Calculated properties

## breaking of the Si–N bond by an aqueous F⁻ ion in a Si(OSiH3)(NH2)2-NHSiH3 cluster representing silicon oxynitride, 3 additional explicit water molecules, 1 M etchant, associative mechanism
LC-ωPBE-D3(BJ)/SMD//B3LYP-D4 results
remark: this method missed its lab check; the change with temperature is unreliable; ωB97M-V's Si-N barriers are far below those from measured etch rates
log10 of the Eyring rate constant per bond (s⁻¹) at 80 °C and 1 M etchant: -1.5

## aqueous oxidation of the Si-H bond of Si(OSiH3)(SiH3)(OH)-H (a cluster model of silicon with oxygen) by H2O2, stepwise oxidation mechanism, 3 additional explicit waters, etchant concentration 1 mol/L
DLPNO-CCSD(T)/CBS//B3LYP-D4 plus ωB97M-V/SMD solvation results
remark: this method missed its lab check; the change with temperature is unreliable
log10 of the Eyring rate constant per bond (s⁻¹) at 80 °C and 1 M etchant: -5.6